At the HSE06 hybrid DFT level, NiHoGe<sub>2</sub> in Cmcm shows a calculated bandgap of 0.00 eV.
At the r2SCAN meta-GGA level, the (100) surface of Al2MoO6 in P42/mnm (4.5 Å film) shows a calculated bandgap of 1.97 eV.
According to r2SCAN meta-GGA, a film with its surfaces parallel to the (100) planes of Cu<sub>2</sub>Ba<sub>2</sub>O<sub>3</sub> (~13 Å thick, indexed on the ordered crystal's axes, outermost Ba replaced by Ca) has a calculated bandgap of 1.85 eV.
According to HISS, the Ge<sub>6</sub>SiC (11-20) surface in R3m (d<sub>slab</sub> = 9.5 Å) has a calculated bandgap of 0.46 eV.